LaBiGa2O6 in R3, no. 146 was studied in DFT (r2SCAN), where its volume equals 11.9 Å³ per atom.

TaCu5 in Cmmm was studied in DFT (r2SCAN), where its volume equals 12.7 Å³ per atom.

Within hybrid DFT (HSE06), LaBiCu2O2Te2 in P4mm, no. 99 is found to have a volume of 20.0 Å³ per atom.

RbZnI3 in Cmc21 was studied in DFT (LDA) (remark: doubtful: it relaxed to a cell whose proportions differ from the given one's by over 8%), where its volume equals 38.8 Å³ per atom.

In2Ga2PAs3 in Pmm2, no. 25 was studied in PET-OMAD-S (machine-learned potential), where its volume equals 24.7 Å³ per atom.

Within DFT (LDA), InAl2P2Bi in Cm, no. 8 is found to have a volume of 24.6 Å³ per atom.

Rb2HgGeSe4 in I-42m (-0.5% biaxial strain in the (100) plane) was studied in rSCAN, where its volume equals 29.9 Å³ per atom.

LuZrF6 in Fm-3m was studied in SevenNet-0 (machine-learned potential), where its volume equals 19.4 Å³ per atom.

MgK2ZnH4F2 in I4/mmm, no. 139 was studied in DFT-PBEsol, where its volume equals 12.4 Å³ per atom.

NiCuIn in Amm2, no. 38 was studied in AM05, where its volume equals 15.8 Å³ per atom.

ZrZn7 in Fm-3m was studied in hybrid DFT (HSE06), where its volume equals 16.6 Å³ per atom.

Within DFT (r2SCAN), Sr3CaBr8 in I4/mmm, no. 139 is found to have a volume of 32.9 Å³ per atom.

Within PET-OMat-S (machine-learned potential), Fe6InPb5 in Imm2, no. 44 is found to have a volume of 19.8 Å³ per atom.

Within PET-MAD-S 1.6 (machine-learned potential), Ca2PdNiZn in Imm2 (at 5 GPa) is found to have a volume of 18.6 Å³ per atom.

Within DFT-PBEsol, CoPdAg2In in P3m1, no. 156 is found to have a volume of 17.5 Å³ per atom.

Within N12, HfTiTa8Mo2 in P-1, no. 2 is found to have a volume of 17.4 Å³ per atom.